Simulation summary

[transition-state theory on HSE06-D3(BJ)//r2SCAN+rVV10] a-HfO₂ slab with 6.7 surface OH per nm², tetrakis(dimethylamido)hafnium adsorbed on a full inhibitor layer of (3-aminopropyl)triethoxysilane (bound by APTES + H* → SiC7H18NO2* + C2H6O; 1.7 per nm²), less one molecule per cell,, cell footprint 1.19 nm² (remark: not checked against measurements; one patch of a glass that a learned potential made; the reference layer relaxed to a lower form; with estimated vibrations): E_a(molecular desorption, 250 °C) in the Arrhenius rate law = 1.48 eV, log10 of the first-order rate constant for molecular desorption in s⁻¹ at 150 °C = 4.6, log10 of the first-order rate constant for molecular desorption in s⁻¹ at 250 °C = 8.0, log10 of the first-order rate constant for molecular desorption in s⁻¹ at 350 °C = 10.3
[transition-state theory on rev-vdW-DF2//r2SCAN+rVV10] bare W(110), trichloro(cyclopentadienyl)hafnium adsorbed on a full inhibitor layer of aniline (bound by aniline → C6H6N* + ½ H2; 2.7 per nm²), 1.48 nm² cell (remark: not checked against measurements; with estimated vibrations): E_a(molecular desorption, 250 °C) in the Arrhenius rate law = 0.55 eV, log10 of the first-order rate constant for molecular desorption in s⁻¹ at 150 °C = 11.2, log10 of the first-order rate constant for molecular desorption in s⁻¹ at 250 °C = 12.5